First-principles data

According to B3LYP-D4/C-PCM with no outer waters, [Ir(OH)$_5$(H$_2$O)]⁻(aq) (octahedral, doublet) has a length of the shortest Ir–OH bond of 1.993 Å, a longest Ir–OH bond length of 2.003 Å and an Ir–O(water) bond distance of 2.142 Å.